BiSbTe3 (Cm), Cm configuration, 41% heteroatomic pairs by PET-OMat-S+D3(BJ) (machine-learned potential) => polycrystalline shear modulus in the Voigt-Reuss-Hill approximation 16.66 GPa, Hill-averaged Young's modulus 43.32 GPa, Poisson's ratio (Hill) 0.300